First-principles data

Within DFT-HSE06, PbYO2Br (space group I4mm, tetragonal) is found to have a calculated bandgap energy of 4.0 eV.